We ran r2SCAN+rVV10 on a wurtzite-phase AlN (0001) layer between two grounded Ni-terminated NiSi2 (001) contacts (8 cation planes thick, fluorite-type NiSi2 strained to fit the film, abrupt single-domain model, polarized from bottom to top, with one N vacancy in the outermost layer at the bottom interface, one per 75 Å², neutral cell) (remark: not checked against measurements; an electrode reconstructed) and found that its uncorrected vacancy formation energy referenced to N2 at 0 K is 3.26 eV, its excess Bader electron count due to the defect, summed over the bottom electrode's own atoms is 1.56 and its defect-induced change in total Bader electron population of the top electrode's host atoms is -0.01.
We ran harmonic transition-state theory on r2SCAN+rVV10//rev-vdW-DF2 on the reaction CO* → C* + O* on Si-terminated TaSi2(10-12) precovered with 5.9 O per nm² (lateral cell area: 1.53 nm²) (remark: the same calculation in rev-vdW-DF2 missed its lab check on clean surfaces' barriers; the barrier may be too high, as the path starts above the reactants' lowest state; the surface itself rearranges; any barrier to entering the layer is left out) and found that its log10 of the reactive sticking probability at 300 °C, assuming no blocking by the layer is -2.2.
We ran r2SCAN on an O atom (bonded to 2 Ga and 1 Zn; 2.64 Å from the defect) at an O vacancy with one H 3.7 Å away (charge -1; as H on metal; the missing O was bonded to 1 Ga and 3 Zn; the metals nearest to the vacant site are Ga at 1.3 Å, Ga at 1.7 Å, Zn at 2.3 Å, Zn at 3.3 Å and Zn at 3.4 Å) in amorphous InGaZnO_x (In/Ga/Zn molar ratio 1/3/6) (remark: not checked against measurements; a learned potential made the glass; metals trap two of the electrons, and in HSE06 such forms are almost never as stable as charge +1; without the cell's charged background, about 0.2 eV higher per unit of positive charge; with the core hole its sign may differ) and found that its initial-state O 1s core-level binding energy shift relative to the O average in the defect-free film is 0.03 eV and its initial-state chemical shift of the O 1s XPS binding energy from the same atom's defect-free value is 0.14 eV.
We ran r2SCAN with a full core hole on the mean spectrum of 8 random O atoms in amorphous InGaZnO_x (In/Ga/Zn molar ratio 2/1/3) (quenched structure 3, no defects, broadening of 1 eV, energy axis shifted so the ZnO peak matches experiment) (remark: not checked against measurements; a learned potential made the glass) and found that its oxygen K-edge photoabsorption cross section at peak 1 of 2 is 1.00 Mb and its peak absorption cross section at the oxygen K edge (2nd peak out of 2) is 0.80 Mb.
When the reaction O-H* + O-Hf(NEtMe)3* → (O)2Hf(NEtMe)2* + HNEtMe (later ligand exchange; following O-H* + Hf(NEtMe)4 → O-Hf(NEtMe)3* + HNEtMe; the grafted Hf is bonded to two O and one OH of the surface) on amorphous HfO2 with 6.7 OH per nm² (1.19 nm² cell) is calculated with RPBE//r2SCAN+rVV10 (remark: r2SCAN+rVV10 missed its lab check on barriers; one patch of a glass that a learned potential made), the Ea, largest rise from a local minimum to a saddle point is -0.01 eV.
We ran RPBE on rescaled r2SCAN geometries on a free-standing wire, 1.16 nm across and running along [2-1-10], of Ti (space group P63/mmc) (periodic cell containing 18 atoms) (remark: partly reconstructed from the ideal cut; a lower magnetic state may have been missed) and found that its maximum magnetic moment per atomic site is 1.05 μB, its lowest site magnetic moment (largest moment taken as positive) is -0.81 μB and its sum of local magnetic moments per 18-atom cell is 3.11 μB.
When O on C's site near the interface of nitrided SiO2 on the polar faces of 4H-SiC (6.8 Å deep on the 4H-SiC side of interface 1, nitrided SiO2/Si-face 4H-SiC(0001)) is calculated with TASK (remark: one site in one model; the same calculation in HSE06 missed its lab check), the thermodynamic transition level ε(+2/+1) relative to the 4H-SiC valence band maximum is 1.86 eV and the thermodynamic transition level ε(+1/0) relative to the 4H-SiC valence band maximum is 2.03 eV.
We ran r2SCAN with HSE06 band edges on the point defect K(B) in cubic AsB (remark: not converged with the cell's size; unreliable, as a larger cell changes the relaxation energy greatly) and found that its reorganisation energy λ for hole capture by a centre of charge -1 is 0.20 eV and its mean phonon energy ħω for hole capture at q = -1 is 40 meV.
We ran rev-vdW-DF2 on solid Os(C7H7O)(C5H5) (C7H7O has SMILES CC([O-])=C1C=CC=C1) (P21/c molecular solid, 4 f.u. in each primitive cell, hypothetical packing borrowed from the analogous ruthenium compound) and found that its density is 2.490 g/cc, its lattice constant along the unique axis is 13.493 Å and its frequency of the lowest optical mode at the Γ point is 11 cm⁻¹.
We ran r2SCAN+rVV10//rev-vdW-DF2 on CH3C(CH2)NCHCHNC(CH3)CH3 on the Al-terminated (100) surface of NiAl (remark: the same calculation in rev-vdW-DF2 missed its lab check) and found that its formation energy taking CH4(g), NH3(g) and H2(g) as reference states is 5.82 eV.
When a surface Zr atom (bonded to 6 O, and to F of the adsorbate; 1.6 Å below the adsorbate-free surface's top heavy atom) beside intact adsorbed BF3 on surface-hydroxylated m-ZrO2(-111) (4.5 OH_br/nm²) (surface concentration Γ = 0.75 nm⁻²) is calculated with r2SCAN ΔSCF on r2SCAN+rVV10 geometries (remark: its lab check passed, but had no case like this; its calibration, in a metal, may not carry over; a bond of the surface opens; less sure for a transition metal in a compound), the EB(Zr 3d5/2) (adsorbate-free surface E_vac = 0, calibrated to one experimental line) is 186.36 eV.
We ran harmonic transition-state theory on optB88-vdW//rev-vdW-DF2 on the reaction Rh(EtCp)(cod)* + O* → Rh(cyclo[CCH2CH2CHCHCH2CH2CH])(EtCp)* + OH* on Rh(211) precovered with 7.9 O per nm² (1.78 nm² cell, cod: 1,5-cyclooctadiene) (remark: the same calculation in rev-vdW-DF2 missed its lab check on clean surfaces' barriers; the layer rearranges into a higher form than its reference, and a lower one may exist; the barrier may be too high, as the path starts above the reactants' lowest state; the surface itself rearranges; may be too fast, as any rise to the separated fragments isn't counted) and found that its base-10 logarithm of the per-site forward rate constant in s⁻¹ at 200 °C and unit coverages is -4.2, its base-10 logarithm of the per-site forward rate constant in s⁻¹ at 300 °C and unit coverages is -1.2 and its base-10 logarithm of the per-site forward rate constant in s⁻¹ at 400 °C and unit coverages is 0.9.
When an H atom (of a hydroxyl; nearest O at 0.983 and 1.76 Å; its O has Zn at 1.94 Å (which has 4 O), Zn at 2.03 Å (4 O), Zn at 2.26 Å (4 O)) at interstitial H (charge +1; as a hydroxyl; nearest metals Zn at 2.2 Å, Zn at 2.4 Å, Zn at 2.4 Å, Zn at 2.7 Å and In at 2.7 Å) in a-In-Zn-O (cation ratio In:Zn = 1:5) is calculated with r2SCAN (remark: such values missed their lab check, which had only other elements; a learned potential made the glass; includes a lasting rearrangement of the glass), the ²H quadrupole coupling constant C_Q is 0.233 MHz and the ηQ is 0.07.
When F-43m InAs containing 5.6×10²⁰ cm⁻³ of N_As defects (3.12% of As sites) (neutral dopants in a periodic supercell, lattice constants fixed at the undoped r2SCAN+rVV10 values, without SOC) is calculated with HSE06 on r2SCAN geometries (remark: not checked against measurements), the ratio of free-carrier concentration in the host bands to dopant concentration is 0.00, the calculated host bandgap before doping is 0.385 eV and the calculated HOMO–LUMO gap of the doped supercell over the sampled k-points is 0.110 eV.
We ran HSE06 (partly with r2SCAN force constants) + T-matrix and Boltzmann transport on Mo on In's site in zinc-blende InAs (space group F-43m) (charge +1, 2 unpaired electrons, no free-carrier scattering, 1e20 defects/cm³) (remark: the same calculation in r2SCAN missed its lab check on dopants that give free carriers; the defect's scattering is probably a little low; leaves out scattering by the defect's spin or reorientation) and found that its κL (300 K, defect IFC perturbation only) is 21.1 W m⁻¹ K⁻¹.
When the gas-phase dissociation NbCl5(SMe2) → NbCl4(SMe2) + Cl is calculated with PBE0-D3(BJ)//ωB97X-D3(BJ) (remark: not checked against measurements), the bond cleavage energy at 0 K is 2.85 eV.
When the band of the bend of OH bonded to Si (the highest in wavenumber of 3 such; one mode per cell) at the reacting site before the step O-H* + (O)2Hf(NEtMe)2* → (O)3Hf(NEtMe)* + HNEtMe (earlier: Hf(NEtMe)4 binds at O-H and loses NEtMe as HNEtMe, then the grafted group loses NEtMe as HNEtMe to another O-H) on amorphous SiO2 with a surface OH density of 4.1 nm⁻² (A_cell = 1.5 nm²) is calculated with PBEsol (remark: such values missed their lab check in r2SCAN+rVV10; one small patch, and a learned potential made the glass), the harmonic vibrational frequency is 1165 cm⁻¹.
When the isolated In adatom on Pd(111) at an A step (square microfacet) is calculated with RPBE (remark: the slab's magnetism may be an artefact), the ΔE(terrace → step foot) is -0.583 eV.
When Ca on Ti's site in cubic SrTiO3 (space group Pm-3m) is calculated with DD-RSH-CAM, the nearest-neighbour distance dNN of Ca (neighbour: O), charge 0 is 2.14 Å, the Ca displacement from the ideal lattice site, charge state 0 is 0.16 Å, the nearest-neighbour distance dNN of Ca (neighbour: O), charge -2 is 2.16 Å and the Ca displacement from the ideal lattice site, charge state -2 is 0.00 Å.
When Si_3≡Si• + Cl near the Si2N2O/Si(001) interface (1.0 Å from interface 2 on the Si side) is calculated with HISS (remark: one site in one model; the site was built around H, so may be tight; a lower structure may be missing; not checked against measurements), the Cl binding energy at fixed charge state q = 0 (free-atom reference, positive = bound) is 2.61 eV, the dissociation energy to release a free Cl atom with the Fermi level at the VBM of Si (positive if bound) is 2.53 eV, the binding energy referenced to a single Cl atom in vacuum (Fermi level midway between the Si VBM and CBM, positive for exothermic binding) is 2.61 eV and the chlorine binding energy referenced to the free atom for a Fermi level at the silicon conduction band edge (positive when bound) is 2.46 eV.
When vacancy-assisted Li migration in CZr (space group Fm-3m) (substitutional on the Zr site, paired with V_Zr) is calculated with PBEsol on r2SCAN geometries (remark: the same calculation in r2SCAN missed its lab check), the activation energy for diffusion with a frozen-in vacancy concentration is 2.00 eV.
We ran transition-state theory with Eckart tunneling on PBE0-D3(BJ)//ωB97X-D3(BJ) on the gas-phase oxidative addition TaHCp2 + H2O → TaH2Cp2(OH) (remark: the same calculation in ωB97M-V missed its lab check on rates; needs a change of spin, so may be far slower; may be far slower at low pressure; a path in another spin may be far faster; strong spin-orbit coupling is left out) and found that its log10 of the high-pressure rate constant k∞ (cm³ molecule⁻¹ s⁻¹) on the singlet potential energy surface at T = 100 °C is -15.3, its log10 of the high-pressure rate constant k∞ (cm³ molecule⁻¹ s⁻¹) on the singlet potential energy surface at T = 200 °C is -15.0, its log10 of the high-pressure rate constant k∞ (cm³ molecule⁻¹ s⁻¹) on the singlet potential energy surface at T = 300 °C is -14.8 and its log10 of the high-pressure rate constant k∞ (cm³ molecule⁻¹ s⁻¹) on the singlet potential energy surface at T = 400 °C is -14.6.
We ran rev-vdW-DF2 on the reaction HCOOH* → HCO* + OH* on Ir(111) precovered with 1.9 (MeCp) per nm² (lateral cell area: 1.61 nm²) and found that its length of the breaking C-O bond in the transition state is 1.93 Å, its absolute value of the transition-state imaginary frequency, frozen slab is 233 cm⁻¹, its net Bader charge of the adsorbate at the transition state is -0.68 e and its zero-point vibrational energy correction to the forward reaction barrier is -0.02 eV.
We ran PBEsol ΔSCF on r2SCAN+rVV10 geometries on a C atom (in C16H40N4Ta, which has no bond to the surface; bonded to 3 H and C; one of 9 alike) of reacted Ta(NtBu)(NEt2)3 (turned into C16H40N4Ta (with H from the slab, with no bond to the surface)) on β-Si3N4(0001) surface with 6.0 OH and 6.0 NH groups per nm² (surface concentration Γ = 0.67 nm⁻²) (remark: not checked against measurements; the surface is metastable, as it has a lower form; other products may be lower) and found that its core-level C 1s binding-energy shift (relative to C bonded to 3 H and C in gaseous Ta(NtBu)(NEt2)3, a mean over 9 such atoms) is 0.86 eV.
When the saddle point for the gas-phase SiCl(CH3)(OH)2 + H2O → SiCl(OH)3 + CH4 protonolysis reaction (on the singlet potential energy surface) is calculated with ωB97X-D3(BJ), the d(Si–C) of the breaking bond is 2.12 Å, the order of the breaking silicon-carbon bond from Mayer analysis is 0.66, the d(H–O) of the breaking bond is 1.30 Å, the order of the breaking hydrogen-oxygen bond from Mayer analysis is 0.35, the Si-O distance (forming bond) is 1.80 Å and the MBO(Si···O) for the bond being formed is 0.88.
We ran r2SCAN-D4/SMD//B3LYP-D4 on the aqueous YF2(H2O)-OY(OH)2(H2O) + H2O2 reaction (Y–O cleaved, etchant O–O bond preserved, Y2O3 cluster model) (1 M etchant, 3 more waters treated explicitly, bond from the metal to the incoming group forms first) (remark: this method missed its lab check; the change with temperature is unreliable; the metal has fewer neighbors than in many solids, so may react far more easily than its film; the metal may hold too few waters; ωB97M-V's barriers on metals are below measured ones; forms with a further bridge, which can be much lower, were left out) and found that its log10 of the Eyring rate constant per bond (s⁻¹) at 80 °C and 1 M etchant is 7.2.
We ran HSE06 on r2SCAN geometries on an O atom (bonded to 3 Ga; 3.99 Å from the defect) at an O vacancy (charge +2; the missing O was bonded to 3 Ga; nearest metals Ga at 1.9 Å, Ga at 2.1 Å, Ga at 2.4 Å, Ga at 3.1 Å and In at 3.3 Å) in a-In-Ga-O (cation ratio In:Ga = 1:2) (remark: such values missed their lab check; a learned potential made the glass) and found that its ¹⁷O quadrupolar coupling constant C_Q is 6.32 MHz.
When the point defect Cl(As) in Al2AsSb (space group P-4m2) (ordered alloy) is calculated with HSE06, the nearest-neighbour distance dNN of Cl (neighbour: Al), charge +2 is 2.42 Å, the Cl displacement from the ideal lattice site, charge state +2 is 0.40 Å, the nearest-neighbour distance dNN of Cl (neighbour: Al), charge 0 is 2.36 Å and the Cl displacement from the ideal lattice site, charge state 0 is 1.12 Å.
We ran HSE06 on near-interface oxygen vacancy in a-HfO2/a-Al2O3 (3-coordinated site (all Hf) in amorphous HfO2, 4.1 Å away from interface 1) (remark: one site in one model) and found that its M_tot (spin) for charge state +2 is 0.00 μB and its minimum hafnium–hafnium separation across the vacancy in the +2 charge state is 4.15 Å.
When Mg on Al's site at the Sb core of the 30° Shockley partial in AlSb (space group F-43m) (Burgers vector 1/6⟨112⟩, line along ⟨110⟩, glide plane (111), core structure: glide set, with its core atoms paired along the line, one defect per 17.5 Å of line) is calculated with HSE06 on r2SCAN geometries (remark: the same calculation in r2SCAN missed its lab check in Si; includes the potential of a charged line, which depends on the cell), the dislocation binding energy of the defect with charge -1, positive if attractive is 0.47 eV.
When the point defect Pd(Al) in wurtzite AlN (charge +2, spin 1/2, about Cs symmetry, nucleus: Al with 4 N at 1.87 to 1.96 Å, 3.21 Å from the atom with the most spin, mean of 2 alike) is calculated with r2SCAN on HSE06 geometries (remark: the isotropic part lacks core polarization), the isotropic ²⁷Al HFCC is 4.68 MHz and the ²⁷Al anisotropic hyperfine constant b (A∥ = a + 2b) is 0.73 MHz.
When the point defect Au(La) in hexagonal La2O3 (space group P-3m1) is calculated with HSE06 (remark: spin-orbit coupling matters here, and is left out; less sure for a partly filled d or f shell; r2SCAN misplaces the host's 4f levels; the carriers may be the host's own; a charge may not be stable; the host's gap may be too narrow), the ε(3+/2+) − Ev is 0.79 eV, the Ec − ε(3+/2+) is 4.44 eV, the ε(2+/0) − Ev is 1.27 eV and the Ec − ε(2+/0) is 3.96 eV.